First-principles data

At the PBE0-D3(BJ)//ωB97X-D3(BJ) level, the gas-phase EI fragmentation pathway IrOF3 + e⁻ → IrOF2 + F⁺ + 2e⁻ (remark: not checked against measurements) shows a reaction threshold energy from thermochemistry at 0 K of 20.26 eV.
According to r2SCAN+rVV10, a top Ga atom (originally bonded to 3 F and 2 O) carrying 1 CO on fluorinated β-Ga2O3(010), with 11.6 F per nm² (1.37 nm² cell) (remark: the surface is metastable, as it has a lower form) has a q_Bader(Ga) of 2.07 e, a Q_Bader(ligands, total) of 0.12 e, a displacement of the Ga atom away from the surface of 0.10 Å, a minimum Ga-surface bond length of 1.88 Å and a number of surface atoms still bonded to the Ga atom of 5.
At the r2SCAN+rVV10//rev-vdW-DF2 level, SiF2 on the (111) surface of iridium (remark: the same calculation in rev-vdW-DF2 missed its lab check) shows a binding energy to the surface (negative if bound) of -3.80 eV and an energy of formation from HF(g), SiH4(g) and H2(g) of -4.66 eV.
At the r2SCAN+rVV10 level, wurtzite GaN with Be on 25% of the cation sites and Hf on 25% of the cation sites (stress-free, one quasi-random Ga24Be12Hf12N48 cell) shows an average Born effective charge of Ga perpendicular to the c axis of 2.70 e, a mean Z*_33 of Ga (3 ∥ c) of 2.83 e, an average Born effective charge of Be perpendicular to the c axis of 1.91 e, a mean Z*_33 of Be (3 ∥ c) of 1.82 e, an average Born effective charge of Hf perpendicular to the c axis of 3.68 e and a mean Z*_33 of Hf (3 ∥ c) of 4.53 e.
At the transition-state theory on HSE06-D3(BJ)//r2SCAN+rVV10 (no better than guessing on published processes) level, the initial uptake of MoO2Br2 with no inhibitor on (100) face of Cu2O with 5.6 bridging OH groups per square nanometer, as a model of natively oxidized copper, against amorphous SiO2 with 4.1 OH groups per square nanometer (precursor at 10 Pa) (remark: r2SCAN+rVV10 missed its lab check on sticking probabilities; first steps on ideal surfaces, not a film's selectivity; one patch of a glass that a learned potential made; the limits are for a further step that takes 1 s or no time; the slab has a lower form; this approach missed its lab check on selectivity) shows a lower end of the estimated range of log10 of the oxidised Cu versus SiO2 uptake-rate ratio at 250 °C of 2.6, a lower end of the estimated range of log10 of the oxidised Cu versus SiO2 uptake-rate ratio at 400 °C of 2.9, a lower end of the estimated range of log10 of the oxidised Cu versus SiO2 uptake-rate ratio at 550 °C of 2.6, an upper end of the estimated range of log10 of the oxidized Cu to SiO2 uptake rate ratio at 250 °C of 4.6, an upper end of the estimated range of log10 of the oxidized Cu to SiO2 uptake rate ratio at 400 °C of 4.4 and an upper end of the estimated range of log10 of the oxidized Cu to SiO2 uptake rate ratio at 550 °C of 3.9.
According to rev-vdW-DF2, the reaction PtF6(g) + 5/2 SiH4(g) → PtSi(s) + 3/2 SiF4(g) + 5 H2(g) (remark: this method missed its lab check, putting depositions too far uphill) has a reaction energy without zero-point or thermal corrections of -17.81 eV, a free energy change of the reaction at 200 °C, 1 bar of each gas of -19.33 eV, a free energy change of the reaction at 300 °C, 1 bar of each gas of -19.62 eV and a free energy change of the reaction at 400 °C, 1 bar of each gas of -19.93 eV.
According to LAK on r2SCAN geometries, an O atom (bonded to 2 Ga and 1 Zn; 3.20 Å from the defect) at an O vacancy (charge +2; the missing O was bonded to 2 Ga and 1 Zn; nearest metals Ga at 1.9 Å, Ga at 2.0 Å, Zn at 2.2 Å, Zn at 3.1 Å and Ga at 3.2 Å) in amorphous ternary oxide containing gallium and zinc in a mole ratio of 1 to 1 (remark: such values missed their lab check; a learned potential made the glass) has a C_Q(¹⁷O) of 4.86 MHz.
According to r2SCAN+rVV10, a surface Co atom (bonded to 7 Si, and to Si of the adsorbate; 0.5 Å below the adsorbate-free surface's top heavy atom) beside reacted SiH3Cl (split into SiH3 (on Co and Si) and Cl (on Co and Si)) on bare CoSi2(111), ending in a Si-Co-Si trilayer (coverage 0.91 per nm²) (remark: other products may be lower) has a shortest Co–Si bond of 2.21 Å, a d_max(Co–Si) of 2.40 Å and an interatomic distance of the Co-Si bond (substrate to adsorbate) of 2.22 Å.
At the r2SCAN+rVV10 level, rs-GaN with 4.17 cation% Li and 8.33 cation% Zr (stress-free, one quasi-random Ga42Zr4Li2N48 cell) shows a V per cation of 19.31 Å³.
According to optB88-vdW//rev-vdW-DF2, the reaction Ni(EtCp)2* + H* → Ni(EtCp)* + EtCpH* on Si-terminated NiSi2(111) (EtCpH: 1-ethylcyclopentadiene) (remark: this method puts whole depositions too far uphill) has a reaction energy for separately adsorbed reactants and products of -2.00 eV.
At the r2SCAN+rVV10 level, an inhibitor layer of isopropanol (bound by iPrOH → C3H7O* + ½ H2) on clean (110) facet of W (1.48 nm² cell, 0.7 molecules per nm²) shows a surface coverage θ from the molecules' van der Waals radii of 0.16, a largest opening diameter of 9.2 Å and an average layer height above the surface, taken at the molecules' uppermost atoms of 4.5 Å.
According to DFT-PBEsol, polar Pca2₁ ZrO2 with cation-site fractions of 3.12% La and 3.12% Nb (stress-free, one quasi-random Zr30LaNbO64 cell) (remark: not checked against measurements) has a mean optical dielectric constant of 5.56.
At the PBE0-D3(BJ)/SMD//B3LYP-D4 level, Si-C cleavage by HF2⁻(aq) in Si(OH)3-CH(SiH3)2 (cluster model for SiC or SiCO) (3 further explicit waters, etchant at 1 mol/L, associative path) (remark: this method missed its lab check) shows a ΔG_RC relative to isolated reactants (T = 25 °C) of 6.2 kJ/mol, a Gibbs free energy change at 25 °C from the separated reactants to transition state 1 (Si-F bond-forming step) of 60.9 kJ/mol, a Gibbs free energy of the intermediate (adduct) relative to the separated reactants at 25 °C of 41.5 kJ/mol, a Gibbs free energy of TS2 (Si–C bond cleavage with H transfer) relative to the separated reactants at 25 °C of 117.0 kJ/mol and a relative Gibbs energy of the post-reaction complex (25 °C, separated reactants as zero) of -73.1 kJ/mol.
At the harmonic transition-state theory on r2SCAN+rVV10//rev-vdW-DF2 level, the reaction CH3NCH* → CH2NCH* + H* on N-terminated ε-TaN(10-11) (remark: the same calculation in rev-vdW-DF2 missed its lab check on barriers) shows a base-10 logarithm of the forward reaction rate constant in s⁻¹ at 200 °C of 0.9, a base-10 logarithm of the forward reaction rate constant in s⁻¹ at 300 °C of 2.9, a base-10 logarithm of the forward reaction rate constant in s⁻¹ at 400 °C of 4.4 and a log10 of the reverse reaction rate per site in s⁻¹ at unit coverages and 300 °C of -2.6.
According to RPBE, a surface monovacancy on (310)-oriented bcc Mo (ideal cut) (remark: not checked against measurements) has a formation energy relative to the bulk of 0.30 eV.
According to scalar-relativistic ωB97M-V, an isolated neutral Zn–Ta atom pair (lowest electronic state found, head-on collision, by centre-of-mass energy) (remark: not checked against measurements; lacks spin-orbit coupling, which matters here) has an internuclear separation at closest approach for E = 1 eV of 2.189 Å, an internuclear separation at closest approach for E = 3 eV of 1.965 Å, an internuclear separation at closest approach for E = 10 eV of 1.665 Å, an internuclear separation at closest approach for E = 30 eV of 1.380 Å and an internuclear separation at closest approach for E = 100 eV of 1.100 Å.
According to DFT-r2SCAN, diffusion of interstitial Zn in cubic TiN (Fm-3m) (remark: not checked against measurements) has a migration barrier in all three dimensions of 1.31 eV and a solution energy at the highest saddle point, relative to bulk Zn of 10.59 eV.
At the rev-vdW-DF2 level, rhombohedral B6O (R-3m) shows a maximum phonon frequency without LO-TO splitting of 1151 1/cm, an E_ZPE of 0.136 eV per atom and a vibrational entropy S_vib(298 K), per mol f.u. of 36.9 J/(mol K).
According to RPBE//r2SCAN+rVV10, the reaction AsH3(g) → AsH2* + H* (dissociative adsorption; AsH2 goes to the In atom and H to the P atom) at the two atoms of one dimer (bare In and bare P) on mixed-dimer (2×4) reconstruction of clean InP(001) (2.77 nm² cell) (remark: r2SCAN+rVV10 missed its lab check on barriers) has a transition-state energy relative to the adsorbed state of 0.67 eV, a TS energy vs. separated reactants of 0.70 eV and a reverse activation energy of 1.40 eV.
According to scalar-relativistic CCSD(T), an isolated neutral Si–Kr atom pair (lowest electronic state found, relative to the separate atoms) (remark: not checked against measurements) has an interaction energy at a separation of 0.5 Å of 1050.8 eV, an interaction energy at a separation of 0.6 Å of 594.8 eV, an interaction energy at a separation of 0.7 Å of 355.3 eV, an interaction energy at a separation of 0.8 Å of 228.5 eV, an interaction energy at a separation of 0.9 Å of 154.6 eV and an interaction energy at a separation of 1 Å of 107.3 eV.
According to optB88-vdW//PBE0-D3(BJ), the gas-phase reaction Co(EtCp)2 → Co + [CH3][CH2][C]1[CH][CH][CH][CH]1[CH]1[CH][CH][CH][C]1[CH2][CH3] (remark: not checked against measurements; a ground state's spin is unsure) has an enthalpy of reaction at 298 K of 480.6 kJ/mol.
According to rev-vdW-DF2, Ru(C6H6)(tmm) adsorbed on Ru(0001) (tmm: trimethylenemethane) (remark: this method missed its lab check on binding energies) has a harmonic Gibbs free energy of adsorption at 10 Pa and 200 °C of -0.52 eV, a harmonic Gibbs free energy of adsorption at 10 Pa and 300 °C of -0.26 eV and a harmonic Gibbs free energy of adsorption at 10 Pa and 400 °C of -0.01 eV.
At the B2GP-PLYP-D3(BJ)//ωB97X-D3(BJ) level, dissociative electron attachment to gas-phase TiF(OH)2 yielding F⁻ and Ti(OH)2 (remark: not checked against measurements) shows a reaction threshold energy from thermochemistry at 0 K of 2.96 eV.
At the one-shot HSE06 on r2SCAN+rVV10 orbitals and geometries level, a slab model of the tetragonal HfO2 (001) surface (P42/nmc, free-standing, 8 cation layers) (indexed on a 3.6 × 3.6 × 5.2 Å cell, with 2 H2O taken up on each face per 25 Å² cell) (remark: not checked against measurements; it may have no barrier to the lower form; only metastable) shows a total energy referenced to the bulk monoclinic (P21/c) crystal and isolated H2O molecules at T = 0 K of 213.0 meV per cation.